{"formula": "orthorhombic MgCd₂TeSe₂(100)", "sg": "#36", "xc": "r2SCAN+rVV10", "specific surface energy [J/m²]": 0.4}
{"formula": "triclinic LiCu₅Mg₃Zn₄Al₄Se₁₆(100)", "sg": "#1", "xc": "DFT (r2SCAN)", "specific surface energy [J/m²]": 0.5}
{"formula": "cubic SrErPt₄(100)", "sg": "#216", "case": "another cut of the same face", "xc": "DFT (r2SCAN)", "specific surface energy [J/m²]": 1.4}
{"formula": "SrY4Si3O13", "sg": "P1", "case": "(110) surface", "xc": "DFT (r2SCAN)", "specific surface energy [J/m²]": 1.3}